DFT results

With optPBE-vdW, we obtain for Cu8Ti2Pt (C2/m, #12) (remark: doubtful: it includes the strain energy of another functional's geometry) a ΔH_mix relative to Cu8Ti3 (C2/m) and Cu8Pt3 (C2/m) of -0.896 meV atom⁻¹.